DFT results

Crystal  Space group  Theory  Volume [Å³ per atom]
VNbC2  R-3m  r2SCAN  10.1